First-principles data

[PBE] As3 In1 Y2 (P-6m2), on the lattice of Y2GaAs3: density of states within about 0.2 eV of the Fermi level = 0.204 states/eV per atom
[HSE06@PBE] H2 O4 Se1 (P2_12_12_1): calculated smallest direct gap = 5.727 eV